Within SevenNet-0+D3(BJ) (machine-learned potential), Sr2CaMoO6 in C2/m, No. 12 (remark: without LO-TO splitting) is found to have a top optical phonon of 760 cm-1.